First-principles data

Compound & Space group & Theory & Energy relative to the P213 phase [meV atom⁻¹] \\
\hline
CoSi & P6$_{3}$/mmc, hexagonal & SevenNet-0 (machine-learned potential) & 522.2 \\